Crystal, Space group, System, Method, Remark, Overall reaction energy per atom removed [eV]
bulk ZnF2, P42/mnm, etch reaction ZnF2(s) + 2 H2O(g) → Zn(OH)2(g) + 2 HF(g), HSE06-D3(BJ)//r²SCAN+rVV10, only r2SCAN+rVV10 has a lab check's verdict, 3.18
α-AlF₃(011̄2) at its sixfold-coordinated site, -, "reaction Al* + 3 F* + 2 NMe3(g) → Al vacancy + AlF3(NMe3)2(g) at a top Al atom (originally bonded to 6 F), 1.92 nm² cell", HSE06-D3(BJ)//r²SCAN+rVV10, not checked against measurements, 2.37
HfF₄(100) slab with one more HfF₄ unit, -, "reaction Hf* + 4 F* + 4 HI(g) → HfI4(g) + 4 HF(g) at the added Hf atom (originally bonded to 6 F), 1.52 nm² cell", rev-vdW-DF2//r²SCAN+rVV10, r2SCAN+rVV10 missed its lab check on which materials etch, 2.82
clean m-ZrO₂(1̄11), -, "reaction Zr* + 4 iPrOH(g) → Zr vacancy holding 4 H + Zr(OiPr)4(g) at a top Zr atom (originally bonded to 6 O), 1.33 nm² cell", r²SCAN+rVV10, this method missed its lab check on which materials etch; the last uptake includes an O atom's return to its site, -0.64
GaF₃(011̄2) slab with one more GaF₃ unit, -, "reaction Ga* + 3 F* + HI(g) → GaF2I(g) + HF(g) at the added Ga atom (originally bonded to 6 F), 2.01 nm² cell", ωB97M-V//r²SCAN+rVV10, r2SCAN+rVV10 missed its lab check on which materials etch, 2.16